Simulation summary

We ran DFT (PBEsol) on La-substituted rutile TiO2 (16-f.u. supercell, 2 La_Ti, 1 oxygen vacancy) (lowest arrangement found, stress-free, space group P1, the ideal rutile cell's axes a ≤ b) (remark: not checked against measurements; the rutile cell is partly reconstructed; the rutile cell can't hold a distortion that may lower it; undoped rutile TiO2 comes out much too soft; includes local shifts around the defects) and found that its mean Ti polar displacement along the a axis is 0.056 angstrom, its average b-axis polar displacement of titanium atoms is 0.047 angstrom, its site-averaged Ti polar displacement δc is 0.033 angstrom and its formal-charge ionic polarization is 12.9 μC/cm².
When an isolated neutral He–I atom pair (lowest electronic state found, spin-unrestricted) is calculated with scalar-relativistic r2SCAN, the ⟨S²⟩(R = 1.4 Å) is 0.75, the ⟨S²⟩(R = 1.5 Å) is 0.75, the ⟨S²⟩(R = 1.6 Å) is 0.75, the ⟨S²⟩(R = 1.8 Å) is 0.75, the ⟨S²⟩(R = 2 Å) is 0.76 and the ⟨S²⟩(R = 2.2 Å) is 0.76.